Relaxed structures from a DFT study of these cases:
- MoCl5 adsorbed on Si(100)-(2×1), with one OH and one H on each dimer, and every OH on the same side of the row
- the reaction O-H* + MoCl5 → O-MoCl4* + HCl on Si(100)-(2×1), with one OH and one H on each dimer, and every OH on the same side of the row
- the reaction Si-H* + MoCl5 → Si-Cl* + MoHCl4 on Si(100)-(2×1), with one OH and one H on each dimer, and every OH on the same side of the row
- the reaction Si-H* + MoCl5 → Si-MoCl4* + HCl on Si(100)-(2×1), with one OH and one H on each dimer, and every OH on the same side of the row

They can include metastable forms and reference structures, such as a clean host or a free molecule. Learned potentials proposed many of the starting structures, and made any amorphous part.

A slab (Cl5H24MoO4Si56, net moment 3 μB), relaxed in r2SCAN+rVV10 with the first 32 atoms held:
90
Lattice="10.8715 0 0 0 10.8715 0 0 0 30" pbc="T T F"
H 0.806 0.806 6.006
H 6.239 0.804 6
H 1.912 1.912 6.006
H 7.35 1.914 6
H 3.524 3.524 6.006
H 8.957 3.522 6
H 4.63 4.63 6.006
H 10.068 4.632 6
H 0.804 6.239 6
H 6.242 6.242 6.006
H 7.348 7.348 6.006
H 1.914 7.35 6
H 3.522 8.957 6
H 8.959 8.959 6.006
H 4.632 10.068 6
H 10.066 10.066 6.006
Si 0 0 6.928
Si 5.436 0 6.928
Si 2.718 2.718 6.928
Si 8.154 2.718 6.928
Si 0 5.436 6.928
Si 5.436 5.436 6.928
Si 2.718 8.154 6.928
Si 8.154 8.154 6.928
Si 4.077 1.359 8.287
Si 9.513 1.359 8.287
Si 1.359 4.077 8.287
Si 6.795 4.077 8.287
Si 4.077 6.795 8.287
Si 9.513 6.795 8.287
Si 1.359 9.513 8.287
Si 6.795 9.513 8.287
Si 8.133 0.025 9.64
Si 5.443 2.724 9.646
Si 10.853 2.741 9.64
Si 0.044 8.126 9.64
Si 5.414 8.161 9.639
Si 2.729 10.84 9.636
Si 8.169 5.409 9.654
Si 2.695 5.469 9.653
Si 1.339 1.336 10.914
Si 6.761 6.769 10.943
Si 9.534 9.509 10.893
Si 4.06 4.097 10.954
Si 6.792 1.387 11.052
Si 9.552 4.101 11.082
Si 1.386 6.814 11.111
Si 4.054 9.477 11.057
Si 2.717 2.674 12.216
Si 8.225 8.087 12.173
Si 5.372 5.469 12.344
Si 10.858 10.856 12.259
Si 8.163 2.752 12.442
Si 5.418 10.852 12.378
Si 0.05 5.455 12.513
Si 2.706 8.189 12.561
Si 6.929 9.469 13.515
Si 4.004 1.347 13.665
Si 9.533 1.301 13.702
Si 1.41 3.912 13.716
Si 6.766 4.176 13.715
Si 9.494 6.884 13.758
Si 1.272 9.625 13.803
Si 4.197 6.885 13.903
Si 0.41 2.208 14.949
Si 5.142 2.976 14.888
Si 6.139 7.766 14.861
Si 8.597 10.363 14.854
Si 2.186 0.575 14.97
Si 7.713 5.949 14.967
Si 10.327 8.718 14.978
Si 3.225 4.31 15.148
O 3.505 5.959 15.156
H 5.571 2.502 16.233
Cl 0.496 5.838 16.299
H 2.591 0.374 16.382
O 10.719 2.635 16.436
H 8.034 5.617 16.381
O 5.993 8.549 16.429
H 10.54 8.495 16.428
O 7.829 10.535 16.359
H 6.642 9.276 16.641
H 0.052 3.538 16.731
Cl 2.748 8.643 16.681
H 8.325 0.081 17.072
Cl 2.862 3.813 17.209
H 5.653 7.918 17.202
Mo 2.669 6.397 17.288
Cl 5.025 6.456 18.014
Cl 1.828 6.498 19.426

A slab (Cl5H24MoO4Si56, net moment 1 μB), relaxed in r2SCAN+rVV10 with the first 32 atoms held:
90
Lattice="10.8715 0 0 0 10.8715 0 0 0 30" pbc="T T F"
H 0.806 0.806 6.006
H 6.239 0.804 6
H 1.912 1.912 6.006
H 7.35 1.914 6
H 3.524 3.524 6.006
H 8.957 3.522 6
H 4.63 4.63 6.006
H 10.068 4.632 6
H 0.804 6.239 6
H 6.242 6.242 6.006
H 7.348 7.348 6.006
H 1.914 7.35 6
H 3.522 8.957 6
H 8.959 8.959 6.006
H 4.632 10.068 6
H 10.066 10.066 6.006
Si 0 0 6.928
Si 5.436 0 6.928
Si 2.718 2.718 6.928
Si 8.154 2.718 6.928
Si 0 5.436 6.928
Si 5.436 5.436 6.928
Si 2.718 8.154 6.928
Si 8.154 8.154 6.928
Si 4.077 1.359 8.287
Si 9.513 1.359 8.287
Si 1.359 4.077 8.287
Si 6.795 4.077 8.287
Si 4.077 6.795 8.287
Si 9.513 6.795 8.287
Si 1.359 9.513 8.287
Si 6.795 9.513 8.287
Si 8.132 0.028 9.647
Si 5.459 2.712 9.647
Si 10.847 2.738 9.649
Si 8.167 5.405 9.643
Si 0.037 8.136 9.642
Si 5.41 8.174 9.648
Si 2.731 10.841 9.646
Si 2.699 5.462 9.651
Si 1.345 1.344 10.925
Si 4.088 4.096 10.938
Si 6.772 6.77 10.921
Si 9.536 9.528 10.909
Si 6.798 1.376 11.077
Si 9.503 4.072 11.08
Si 1.375 6.809 11.088
Si 4.061 9.5 11.083
Si 2.749 2.681 12.207
Si 8.206 8.104 12.168
Si 10.86 0.005 12.288
Si 5.412 5.463 12.314
Si 5.423 0.008 12.446
Si 8.147 2.725 12.511
Si 0.007 5.435 12.454
Si 2.725 8.152 12.536
Si 1.438 3.976 13.628
Si 6.896 9.417 13.56
Si 4.013 1.419 13.735
Si 9.459 6.856 13.714
Si 9.563 1.302 13.795
Si 6.716 4.156 13.767
Si 1.293 9.597 13.768
Si 4.111 6.729 13.87
Si 6.024 7.693 14.905
Si 8.609 10.298 14.903
Si 2.211 0.53 14.97
Si 0.52 2.26 14.956
Si 4.929 3.203 14.972
Si 3.15 4.842 14.983
Si 7.687 5.941 14.969
Si 10.368 8.645 14.952
H 2.58 0.204 16.374
H 5.287 2.797 16.362
H 8.094 5.615 16.363
H 10.678 8.271 16.363
O 5.88 8.513 16.4
O 7.816 10.46 16.377
O 0.116 2.801 16.462
O 2.402 4.967 16.457
H 6.536 9.25 16.502
H 0.706 3.486 16.808
Cl 2.976 8.149 16.863
H 2.953 5.364 17.15
H 8.294 10.7 17.178
Cl 5.168 5.894 17.655
Mo 4.85 8.182 18.274
Cl 4.717 10.482 18.372
Cl 7.003 8.18 19.112
Cl 3.815 7.76 20.206

A slab (Cl5H24MoO4Si56, net moment 1 μB), relaxed in r2SCAN+rVV10 with the first 32 atoms held:
90
Lattice="10.8715 0 0 0 10.8715 0 0 0 30" pbc="T T F"
H 0.806 0.806 6.006
H 6.239 0.804 6
H 1.912 1.912 6.006
H 7.35 1.914 6
H 3.524 3.524 6.006
H 8.957 3.522 6
H 4.63 4.63 6.006
H 10.068 4.632 6
H 0.804 6.239 6
H 6.242 6.242 6.006
H 7.348 7.348 6.006
H 1.914 7.35 6
H 3.522 8.957 6
H 8.959 8.959 6.006
H 4.632 10.068 6
H 10.066 10.066 6.006
Si 0 0 6.928
Si 5.436 0 6.928
Si 2.718 2.718 6.928
Si 8.154 2.718 6.928
Si 0 5.436 6.928
Si 5.436 5.436 6.928
Si 2.718 8.154 6.928
Si 8.154 8.154 6.928
Si 4.077 1.359 8.287
Si 9.513 1.359 8.287
Si 1.359 4.077 8.287
Si 6.795 4.077 8.287
Si 4.077 6.795 8.287
Si 9.513 6.795 8.287
Si 1.359 9.513 8.287
Si 6.795 9.513 8.287
Si 8.129 0.02 9.649
Si 5.449 2.686 9.643
Si 8.191 5.418 9.642
Si 2.692 5.456 9.648
Si 0.013 8.123 9.646
Si 5.414 8.181 9.646
Si 2.742 10.865 9.647
Si 10.853 2.744 9.651
Si 1.37 1.378 10.938
Si 4.054 4.052 10.921
Si 6.819 6.811 10.908
Si 9.499 9.497 10.926
Si 6.785 1.354 11.081
Si 9.528 4.091 11.087
Si 1.344 6.782 11.083
Si 4.08 9.53 11.077
Si 5.489 5.386 12.166
Si 0.031 10.833 12.207
Si 2.695 2.745 12.314
Si 8.142 8.158 12.289
Si 2.705 8.162 12.446
Si 5.429 0.007 12.511
Si 8.162 2.717 12.453
Si 0.007 5.435 12.536
Si 9.593 1.258 13.627
Si 4.179 6.698 13.558
Si 6.742 4.137 13.713
Si 1.296 9.572 13.736
Si 3.998 1.438 13.768
Si 9.447 6.879 13.769
Si 6.845 9.456 13.797
Si 1.393 4.011 13.869
Si 3.307 4.974 14.903
Si 5.892 7.579 14.901
Si 2.211 0.486 14.973
Si 0.432 2.126 14.983
Si 4.97 3.223 14.968
Si 7.65 5.926 14.952
Si 10.364 8.685 14.97
Si 8.673 10.415 14.956
H 2.568 0.083 16.363
H 5.376 2.9 16.363
H 7.956 5.553 16.363
O 3.165 5.794 16.398
O 5.097 7.737 16.376
H 10.73 8.361 16.376
O 8.27 0.083 16.463
O 10.554 2.252 16.455
H 3.823 6.531 16.498
H 8.859 0.769 16.809
Cl 0.26 5.434 16.859
H 0.226 2.662 17.146
H 5.576 7.968 17.179
Cl 2.455 3.184 17.65
Mo 2.135 5.467 18.272
Cl 2.009 7.766 18.366
Cl 4.288 5.469 19.113
Cl 1.092 5.047 20.2

A slab (Cl5H24MoO4Si56, net moment 2 μB), relaxed in r2SCAN+rVV10 with the first 32 atoms held:
90
Lattice="10.8715 0 0 0 10.8715 0 0 0 30" pbc="T T F"
H 0.806 0.806 6.006
H 6.239 0.804 6
H 1.912 1.912 6.006
H 7.35 1.914 6
H 3.524 3.524 6.006
H 8.957 3.522 6
H 4.63 4.63 6.006
H 10.068 4.632 6
H 0.804 6.239 6
H 6.242 6.242 6.006
H 7.348 7.348 6.006
H 1.914 7.35 6
H 3.522 8.957 6
H 8.959 8.959 6.006
H 4.632 10.068 6
H 10.066 10.066 6.006
Si 0 0 6.928
Si 5.436 0 6.928
Si 2.718 2.718 6.928
Si 8.154 2.718 6.928
Si 0 5.436 6.928
Si 5.436 5.436 6.928
Si 2.718 8.154 6.928
Si 8.154 8.154 6.928
Si 4.077 1.359 8.287
Si 9.513 1.359 8.287
Si 1.359 4.077 8.287
Si 6.795 4.077 8.287
Si 4.077 6.795 8.287
Si 9.513 6.795 8.287
Si 1.359 9.513 8.287
Si 6.795 9.513 8.287
Si 8.135 0.019 9.646
Si 5.457 2.696 9.646
Si 8.179 5.414 9.648
Si 2.692 5.458 9.644
Si 0.021 8.131 9.648
Si 10.849 2.743 9.652
Si 5.415 8.176 9.65
Si 2.735 10.856 9.65
Si 1.354 1.366 10.935
Si 4.062 4.071 10.917
Si 6.802 6.796 10.925
Si 9.515 9.515 10.926
Si 6.804 1.359 11.073
Si 9.52 4.084 11.09
Si 1.353 6.785 11.08
Si 4.076 9.514 11.078
Si 5.432 5.426 12.224
Si 2.712 2.723 12.266
Si 8.168 8.148 12.256
Si 0.001 10.87 12.256
Si 5.449 -0.001 12.479
Si 8.17 2.709 12.49
Si 0.014 5.426 12.52
Si 2.709 8.147 12.479
Si 4.025 1.428 13.717
Si 6.705 4.119 13.705
Si 4.141 6.712 13.698
Si 6.88 9.451 13.722
Si 1.283 9.569 13.729
Si 9.597 1.293 13.751
Si 1.435 3.998 13.787
Si 9.475 6.883 13.761
Si 7.599 5.971 14.833
Si 2.272 0.453 14.942
Si 0.569 2.137 15.034
Si 4.946 3.198 14.976
Si 3.25 4.927 15.01
Si 5.891 7.677 14.967
Si 10.376 8.678 15.007
Si 8.655 10.38 15.016
H 7.988 5.39 16.168
H 2.656 0.069 16.329
H 5.342 2.762 16.34
H 10.805 8.323 16.383
O 2.773 5.399 16.507
O 5.336 8.083 16.452
O 8.142 10.759 16.523
O 0.31 2.318 16.63
H 8.258 0.779 16.877
H 10.413 2.814 16.961
H 3.441 5.786 17.086
Cl 10.38 5.474 17.225
H 5.995 8.09 17.167
Cl 8.277 3.006 17.586
Cl 5.938 5.242 17.961
Cl 8.128 7.707 18.016
Mo 8.255 5.358 18.122
Cl 8.602 5.148 20.306

A slab (Cl5H24MoO4Si56, net moment 2 μB), relaxed in r2SCAN+rVV10 with the first 32 atoms held:
90
Lattice="10.8715 0 0 0 10.8715 0 0 0 30" pbc="T T F"
H 0.806 0.806 6.006
H 6.239 0.804 6
H 1.912 1.912 6.006
H 7.35 1.914 6
H 3.524 3.524 6.006
H 8.957 3.522 6
H 4.63 4.63 6.006
H 10.068 4.632 6
H 0.804 6.239 6
H 6.242 6.242 6.006
H 7.348 7.348 6.006
H 1.914 7.35 6
H 3.522 8.957 6
H 8.959 8.959 6.006
H 4.632 10.068 6
H 10.066 10.066 6.006
Si 0 0 6.928
Si 5.436 0 6.928
Si 2.718 2.718 6.928
Si 8.154 2.718 6.928
Si 0 5.436 6.928
Si 5.436 5.436 6.928
Si 2.718 8.154 6.928
Si 8.154 8.154 6.928
Si 4.077 1.359 8.287
Si 9.513 1.359 8.287
Si 1.359 4.077 8.287
Si 6.795 4.077 8.287
Si 4.077 6.795 8.287
Si 9.513 6.795 8.287
Si 1.359 9.513 8.287
Si 6.795 9.513 8.287
Si 5.462 2.697 9.646
Si 10.85 2.735 9.649
Si 8.169 5.417 9.648
Si 2.696 5.465 9.648
Si 5.407 8.176 9.65
Si 2.74 10.844 9.647
Si 8.137 0.021 9.652
Si 0.021 8.138 9.651
Si 1.354 1.345 10.921
Si 4.085 4.089 10.915
Si 6.78 6.795 10.927
Si 9.518 9.519 10.937
Si 6.8 1.357 11.08
Si 9.51 4.074 11.073
Si 1.369 6.809 11.084
Si 4.069 9.503 11.09
Si 2.733 2.709 12.209
Si 8.144 8.153 12.241
Si 5.431 5.437 12.27
Si 0.023 10.855 12.279
Si 8.161 2.712 12.498
Si 0.005 5.439 12.47
Si 2.72 8.152 12.537
Si 5.441 10.86 12.488
Si 9.594 1.285 13.74
Si 4.009 1.429 13.699
Si 1.445 4.001 13.67
Si 6.731 4.142 13.74
Si 9.441 6.862 13.704
Si 6.858 9.429 13.739
Si 4.147 6.714 13.781
Si 1.298 9.581 13.806
Si 2.242 0.537 14.972
Si 0.525 2.236 14.97
Si 4.948 3.186 14.954
Si 3.228 4.868 14.998
Si 7.692 5.915 14.963
Si 5.983 7.606 15.039
Si 10.346 8.632 14.967
Si 8.654 10.346 14.995
H 5.313 2.787 16.343
H 8.098 5.533 16.345
H 10.594 8.157 16.349
H 2.716 0.269 16.352
O 0.023 2.714 16.466
O 8.135 10.764 16.496
O 2.743 5.09 16.55
O 5.691 7.944 16.608
Cl 2.59 8.207 16.746
H 2.558 6.007 16.826
H 4.78 8.18 16.861
H 0.629 3.257 16.984
H 8.79 0.002 17.193
Cl 0.463 10.444 18.039
Cl 0.731 6.664 18.935
Mo 1.614 8.734 19.009
Cl 3.728 9.08 19.661
Cl 0.727 9.191 21.064

A slab (Cl5H24MoO4Si56, net moment 1 μB), relaxed in r2SCAN+rVV10 with the first 32 atoms held:
90
Lattice="10.8715 0 0 0 10.8715 0 0 0 30" pbc="T T F"
H 0.806 0.806 6.006
H 6.239 0.804 6
H 1.912 1.912 6.006
H 7.35 1.914 6
H 3.524 3.524 6.006
H 8.957 3.522 6
H 4.63 4.63 6.006
H 10.068 4.632 6
H 0.804 6.239 6
H 6.242 6.242 6.006
H 7.348 7.348 6.006
H 1.914 7.35 6
H 3.522 8.957 6
H 8.959 8.959 6.006
H 4.632 10.068 6
H 10.066 10.066 6.006
Si 0 0 6.928
Si 5.436 0 6.928
Si 2.718 2.718 6.928
Si 8.154 2.718 6.928
Si 0 5.436 6.928
Si 5.436 5.436 6.928
Si 2.718 8.154 6.928
Si 8.154 8.154 6.928
Si 4.077 1.359 8.287
Si 9.513 1.359 8.287
Si 1.359 4.077 8.287
Si 6.795 4.077 8.287
Si 4.077 6.795 8.287
Si 9.513 6.795 8.287
Si 1.359 9.513 8.287
Si 6.795 9.513 8.287
Si 8.129 0.02 9.649
Si 5.449 2.686 9.643
Si 8.191 5.418 9.642
Si 2.692 5.456 9.648
Si 0.013 8.123 9.646
Si 5.414 8.181 9.647
Si 2.742 10.865 9.647
Si 10.853 2.744 9.651
Si 1.37 1.378 10.938
Si 4.054 4.052 10.921
Si 6.819 6.811 10.908
Si 9.499 9.497 10.925
Si 6.785 1.354 11.08
Si 9.529 4.091 11.087
Si 1.344 6.782 11.083
Si 4.08 9.53 11.077
Si 5.488 5.386 12.166
Si 0.031 10.834 12.207
Si 2.694 2.745 12.314
Si 8.142 8.158 12.289
Si 2.705 8.162 12.446
Si 5.429 0.007 12.511
Si 8.162 2.717 12.453
Si 0.007 5.435 12.536
Si 9.592 1.258 13.627
Si 4.179 6.698 13.558
Si 6.742 4.137 13.713
Si 1.296 9.572 13.736
Si 3.998 1.438 13.768
Si 9.447 6.879 13.768
Si 6.845 9.456 13.797
Si 1.393 4.011 13.869
Si 3.307 4.974 14.902
Si 5.892 7.579 14.901
Si 2.211 0.486 14.972
Si 0.432 2.126 14.982
Si 4.97 3.223 14.968
Si 7.651 5.926 14.951
Si 10.364 8.685 14.97
Si 8.673 10.415 14.956
H 2.568 0.083 16.362
H 5.376 2.9 16.362
H 7.957 5.553 16.363
O 3.164 5.794 16.397
O 5.099 7.736 16.377
H 10.731 8.361 16.375
O 8.271 0.085 16.462
O 10.556 2.251 16.455
H 3.824 6.53 16.498
H 8.86 0.771 16.808
Cl 0.26 5.434 16.856
H 0.231 2.657 17.146
H 5.579 7.963 17.18
Cl 2.456 3.183 17.653
Mo 2.132 5.468 18.272
Cl 2.004 7.767 18.365
Cl 4.286 5.471 19.111
Cl 1.089 5.049 20.199

A slab (H24O4Si56), relaxed in r2SCAN+rVV10 with the first 32 atoms held:
84
Lattice="10.8715 0 0 0 10.8715 0 0 0 30" pbc="T T F"
H 0.806 0.806 6.006
H 6.239 0.804 6
H 1.912 1.912 6.006
H 7.35 1.914 6
H 3.524 3.524 6.006
H 8.957 3.522 6
H 4.63 4.63 6.006
H 10.068 4.632 6
H 0.804 6.239 6
H 6.242 6.242 6.006
H 7.348 7.348 6.006
H 1.914 7.35 6
H 3.522 8.957 6
H 8.959 8.959 6.006
H 4.632 10.068 6
H 10.066 10.066 6.006
Si 0 0 6.928
Si 5.436 0 6.928
Si 2.718 2.718 6.928
Si 8.154 2.718 6.928
Si 0 5.436 6.928
Si 5.436 5.436 6.928
Si 2.718 8.154 6.928
Si 8.154 8.154 6.928
Si 4.077 1.359 8.287
Si 9.513 1.359 8.287
Si 1.359 4.077 8.287
Si 6.795 4.077 8.287
Si 4.077 6.795 8.287
Si 9.513 6.795 8.287
Si 1.359 9.513 8.287
Si 6.795 9.513 8.287
Si 8.131 0.023 9.644
Si 5.458 2.697 9.644
Si 10.849 2.74 9.644
Si 8.175 5.414 9.643
Si 2.696 5.459 9.644
Si 0.022 8.133 9.644
Si 5.413 8.176 9.644
Si 2.739 10.85 9.644
Si 1.356 1.358 10.922
Si 4.077 4.078 10.923
Si 6.792 6.793 10.922
Si 9.512 9.514 10.922
Si 6.796 1.361 11.08
Si 9.513 4.077 11.079
Si 1.36 6.797 11.08
Si 4.077 9.513 11.079
Si 2.728 2.705 12.238
Si 5.443 5.426 12.246
Si 8.164 8.141 12.238
Si 0.007 10.862 12.246
Si 8.159 2.716 12.479
Si 0.004 5.434 12.474
Si 2.723 8.151 12.48
Si 5.44 10.87 12.474
Si 9.582 1.28 13.728
Si 4.014 1.423 13.729
Si 1.43 3.995 13.713
Si 6.734 4.143 13.733
Si 4.146 6.716 13.728
Si 9.45 6.859 13.729
Si 6.866 9.431 13.712
Si 1.298 9.579 13.732
Si 2.219 0.506 14.942
Si 0.498 2.211 14.945
Si 4.937 3.219 14.939
Si 3.21 4.918 14.943
Si 7.655 5.941 14.942
Si 5.934 7.648 14.945
Si 10.373 8.655 14.938
Si 8.646 10.354 14.942
H 2.584 0.146 16.346
H 5.297 2.855 16.343
H 8.019 5.583 16.346
H 10.732 8.291 16.343
O 10.855 2.61 16.478
O 2.67 5.28 16.478
O 5.421 8.048 16.478
O 8.105 10.717 16.476
H 0.532 3.245 16.95
H 5.971 8.683 16.947
H 8.668 0.431 16.992
H 3.231 5.868 16.993

A slab (H24O4Si56), relaxed in r2SCAN+rVV10 with the first 32 atoms held:
84
Lattice="10.8715 0 0 0 10.8715 0 0 0 30" pbc="T T F"
H 0.806 0.806 6.006
H 6.239 0.804 6
H 1.912 1.912 6.006
H 7.35 1.914 6
H 3.524 3.524 6.006
H 8.957 3.522 6
H 4.63 4.63 6.006
H 10.068 4.632 6
H 0.804 6.239 6
H 6.242 6.242 6.006
H 7.348 7.348 6.006
H 1.914 7.35 6
H 3.522 8.957 6
H 8.959 8.959 6.006
H 4.632 10.068 6
H 10.066 10.066 6.006
Si 0 0 6.928
Si 5.436 0 6.928
Si 2.718 2.718 6.928
Si 8.154 2.718 6.928
Si 0 5.436 6.928
Si 5.436 5.436 6.928
Si 2.718 8.154 6.928
Si 8.154 8.154 6.928
Si 4.077 1.359 8.287
Si 9.513 1.359 8.287
Si 1.359 4.077 8.287
Si 6.795 4.077 8.287
Si 4.077 6.795 8.287
Si 9.513 6.795 8.287
Si 1.359 9.513 8.287
Si 6.795 9.513 8.287
Si 8.131 0.023 9.644
Si 5.458 2.697 9.643
Si 10.849 2.741 9.644
Si 8.175 5.414 9.643
Si 2.695 5.459 9.644
Si 0.022 8.133 9.644
Si 5.413 8.177 9.644
Si 2.739 10.85 9.643
Si 1.357 1.358 10.921
Si 4.076 4.077 10.921
Si 6.793 6.794 10.922
Si 9.512 9.513 10.922
Si 6.796 1.361 11.079
Si 9.513 4.077 11.079
Si 1.36 6.796 11.079
Si 4.077 9.514 11.079
Si 2.729 2.705 12.238
Si 5.443 5.425 12.242
Si 8.163 8.142 12.239
Si 0.008 10.862 12.243
Si 8.158 2.716 12.478
Si 0.004 5.434 12.475
Si 2.722 8.152 12.478
Si 5.44 10.87 12.476
Si 9.583 1.281 13.724
Si 4.014 1.424 13.73
Si 1.431 3.996 13.713
Si 6.731 4.143 13.731
Si 4.147 6.716 13.723
Si 9.45 6.859 13.729
Si 6.866 9.433 13.716
Si 1.296 9.578 13.73
Si 2.218 0.503 14.94
Si 0.499 2.211 14.945
Si 4.936 3.22 14.94
Si 3.211 4.923 14.942
Si 7.654 5.939 14.941
Si 5.934 7.645 14.945
Si 10.372 8.656 14.94
Si 8.649 10.358 14.944
H 2.583 0.137 16.343
H 5.298 2.855 16.344
H 8.019 5.574 16.343
H 10.734 8.29 16.343
O 10.852 2.608 16.477
O 2.671 5.3 16.473
O 5.41 8.035 16.477
O 8.113 10.735 16.476
H 0.519 3.254 16.945
H 8.656 0.483 16.973
H 3.217 5.915 16.973
H 5.954 8.666 16.958

A slab (Cl4H23MoO4Si56, net moment 1 μB), relaxed in r2SCAN+rVV10 with the first 32 atoms held:
88
Lattice="10.8715 0 0 0 10.8715 0 0 0 30" pbc="T T F"
H 0.806 0.806 6.006
H 6.239 0.804 6
H 1.912 1.912 6.006
H 7.35 1.914 6
H 3.524 3.524 6.006
H 8.957 3.522 6
H 4.63 4.63 6.006
H 10.068 4.632 6
H 0.804 6.239 6
H 6.242 6.242 6.006
H 7.348 7.348 6.006
H 1.914 7.35 6
H 3.522 8.957 6
H 8.959 8.959 6.006
H 4.632 10.068 6
H 10.066 10.066 6.006
Si 0 0 6.928
Si 5.436 0 6.928
Si 2.718 2.718 6.928
Si 8.154 2.718 6.928
Si 0 5.436 6.928
Si 5.436 5.436 6.928
Si 2.718 8.154 6.928
Si 8.154 8.154 6.928
Si 4.077 1.359 8.287
Si 9.513 1.359 8.287
Si 1.359 4.077 8.287
Si 6.795 4.077 8.287
Si 4.077 6.795 8.287
Si 9.513 6.795 8.287
Si 1.359 9.513 8.287
Si 6.795 9.513 8.287
Si 8.127 0.025 9.64
Si 5.453 2.711 9.648
Si 10.851 2.739 9.646
Si 8.174 5.403 9.641
Si 2.697 5.457 9.646
Si 0.038 8.13 9.637
Si 5.412 8.178 9.643
Si 2.73 10.851 9.647
Si 1.352 1.36 10.936
Si 4.072 4.088 10.943
Si 6.784 6.779 10.911
Si 9.53 9.519 10.896
Si 6.789 1.367 11.074
Si 9.512 4.07 11.083
Si 1.374 6.799 11.086
Si 4.069 9.512 11.079
Si 8.21 8.104 12.176
Si 10.852 0.001 12.254
Si 2.742 2.69 12.255
Si 5.422 5.461 12.277
Si 5.42 0.012 12.462
Si 8.146 2.712 12.485
Si 0.018 5.426 12.464
Si 2.728 8.16 12.504
Si 6.903 9.42 13.575
Si 1.436 3.992 13.703
Si 6.713 4.147 13.721
Si 9.471 6.849 13.718
Si 1.28 9.592 13.722
Si 9.554 1.281 13.766
Si 4.011 1.413 13.779
Si 4.138 6.745 13.817
Si 7.706 5.893 14.942
Si 6.061 7.672 14.888
Si 10.392 8.632 14.948
Si 8.627 10.281 14.899
Si 2.182 0.505 14.96
Si 0.485 2.229 14.958
Si 4.945 3.222 14.968
Si 3.197 4.898 14.98
H 8.065 5.472 16.32
H 10.783 8.279 16.339
H 2.468 0.118 16.367
H 5.336 2.896 16.368
O 5.944 8.378 16.399
O 7.927 10.534 16.427
O 10.835 2.65 16.471
O 2.573 5.178 16.494
H 0.513 3.263 16.971
H 8.403 0.223 17.059
H 3.145 5.558 17.167
Cl 4.957 0.112 17.512
Mo 6.527 9.299 17.883
Cl 8.299 7.771 18.066
Cl 7.687 10.724 19.303
Cl 5.286 8.293 19.469

A slab (ClH23O4Si56), relaxed in r2SCAN+rVV10 with the first 32 atoms held:
84
Lattice="10.8715 0 0 0 10.8715 0 0 0 30" pbc="T T F"
H 0.806 0.806 6.006
H 6.239 0.804 6
H 1.912 1.912 6.006
H 7.35 1.914 6
H 3.524 3.524 6.006
H 8.957 3.522 6
H 4.63 4.63 6.006
H 10.068 4.632 6
H 0.804 6.239 6
H 6.242 6.242 6.006
H 7.348 7.348 6.006
H 1.914 7.35 6
H 3.522 8.957 6
H 8.959 8.959 6.006
H 4.632 10.068 6
H 10.066 10.066 6.006
Si 0 0 6.928
Si 5.436 0 6.928
Si 2.718 2.718 6.928
Si 8.154 2.718 6.928
Si 0 5.436 6.928
Si 5.436 5.436 6.928
Si 2.718 8.154 6.928
Si 8.154 8.154 6.928
Si 4.077 1.359 8.287
Si 9.513 1.359 8.287
Si 1.359 4.077 8.287
Si 6.795 4.077 8.287
Si 4.077 6.795 8.287
Si 9.513 6.795 8.287
Si 1.359 9.513 8.287
Si 6.795 9.513 8.287
Si 8.13 0.026 9.644
Si 5.458 2.7 9.644
Si 10.848 2.739 9.643
Si 8.174 5.413 9.644
Si 2.697 5.458 9.644
Si 0.024 8.133 9.643
Si 5.415 8.175 9.643
Si 2.738 10.848 9.644
Si 1.355 1.356 10.923
Si 4.078 4.08 10.925
Si 6.79 6.79 10.926
Si 9.513 9.516 10.918
Si 6.796 1.365 11.081
Si 9.509 4.073 11.078
Si 1.361 6.796 11.078
Si 4.08 9.512 11.077
Si 2.73 2.703 12.235
Si 8.168 8.144 12.232
Si 10.866 10.869 12.25
Si 5.437 5.431 12.257
Si 5.438 0.003 12.472
Si 8.154 2.72 12.489
Si 0.008 5.424 12.466
Si 2.731 8.145 12.476
Si 9.579 1.291 13.746
Si 4.013 1.425 13.731
Si 1.438 3.997 13.705
Si 6.726 4.148 13.744
Si 9.446 6.84 13.716
Si 6.866 9.434 13.699
Si 1.311 9.585 13.715
Si 4.147 6.723 13.751
Si 2.218 0.505 14.945
Si 10.373 8.656 14.886
Si 8.639 10.352 14.939
Si 0.507 2.221 14.951
Si 4.93 3.218 14.953
Si 3.209 4.92 14.963
Si 7.652 5.946 14.954
Si 5.942 7.666 14.956
H 2.583 0.128 16.342
H 8.035 5.582 16.35
H 5.291 2.845 16.353
O 0.012 2.632 16.483
O 2.73 5.232 16.523
O 5.449 8.114 16.476
O 8.1 10.643 16.485
H 2.656 6.153 16.791
Cl 0.031 8.146 16.852
H 6.02 8.74 16.934
H 0.571 3.261 16.952
H 8.704 0.234 17.074
